According to ωB97M-V/SMD//B3LYP-D4, the second transition state in the aqueous cleavage of the Si-O bond of Si(OSiH3)(CH3)2-OSiH3 (a cluster model of a low-k organosilicate) by acid hydrolysis with H3O⁺ (3 further explicit waters, etchant at 1 mol/L, associative path; at this point: Si-O breaks) has a Si(central)–O(leaving) Wiberg index of 0.18, an IAO charge on the central Si atom of 1.67 e and an intrinsic atomic orbital (IAO) charge of the departing oxygen of -0.87 e.
According to ωB97M-V/SMD//B3LYP-D4, the third transition state in the aqueous cleavage of the Si-O bond of Si(OH)2F-OSi(OH)3 (a cluster model of SiO2) by HF with H3O⁺ (3 further explicit waters, etchant at 1 mol/L, its parts already together, associative path; at this point: Si-O breaks) has a Si(central)–O(leaving) Wiberg index of 0.10, an IAO charge on the central Si atom of 2.06 e and an intrinsic atomic orbital (IAO) charge of the departing oxygen of -0.89 e.
At the ωB97M-V/SMD//B3LYP-D4 level, the first transition state in the aqueous cleavage of the Si-O bond of SiF3-OSi(OH)F2 (a cluster model of SiO2) by acid hydrolysis with H3O⁺ (3 further explicit waters, etchant at 1 mol/L, associative path; at this point: Si-O forms) shows a Si(central)–O(leaving) Wiberg index of 0.71, an IAO charge on the central Si atom of 2.10 e, an intrinsic atomic orbital (IAO) charge of the departing oxygen of -1.02 e and a Wiberg bond index (WBI) for the incipient Si–O bond of 0.22.
At the ωB97M-V/SMD//B3LYP-D4 level, the third transition state in the aqueous cleavage of the Si-O bond of Si(OH)F2-OSiH3 (a cluster model of SiO2) by F⁻ (6 further explicit waters, etchant at 1 mol/L, associative path; at this point: H transfer) shows a Si(central)–O(leaving) Wiberg index of 0.52, an IAO charge on the central Si atom of 1.92 e and an intrinsic atomic orbital (IAO) charge of the departing oxygen of -1.01 e.